Computed values

| Crystal | Space group | Case | Theory | Remark | E_vac − EF [eV] |
|---|---|---|---|---|---|
| Ga4Co3 | R-3m | (0001) surface plane, 6.4 Å film | DFT-LDA | - | 4.77 |
| Zn3Ni2Hf2 | C2/m | (1 0 0) surface plane, 8.2 Å film | hybrid DFT (HSE06) | - | 3.71 |
| Sn2Si7C | R3m | (11-20) surface plane, 3.8 Å film | DFT (PBEsol) | - | 4.58 |
| MnBaPF | P4/nmm | (1 0 0) surface plane, 7.9 Å film | DFT-LDA | doubtful | 2.83 |
| Ga2PtLa | - | film, in (001) orientation,, about 9 Å thick (on the ordered crystal's own axes), with Al for the outermost Ga | optB88-vdW | - | 4.05 |
| MoW2Ta | Immm | (0 1 0) surface plane, 4.5 Å film | hybrid DFT (HSE06) | - | 4.61 |
| NbGeAs | P4/nmm | (1 0 0) surface plane, 5.3 Å film | DFT (r2SCAN) | - | 4.59 |
| Ti2WO6 | - | film, in (10-10) orientation,, about 13 Å thick (on the ordered crystal's own axes), with Mo for the outermost Ti | LDA+U | - | 3.90 |
| nickel subsulfide (Ni3S2) | R32 | (0001) surface plane, 9.3 Å film | r2SCAN+rVV10 | - | 5.41 |
| Pd3S | Cmcm | (1 0 0) surface plane, 11.0 Å film | r2SCAN+SOC | - | 4.15 |
| L12 MnNi3 | Pm-3m | (311) surface, 5.3 Å film | DFT (r2SCAN) | - | 4.31 |
| Mn3Co4Ga | I4/mmm | (100) surface, 9.9 Å film | hybrid DFT (HSE06) | - | 4.40 |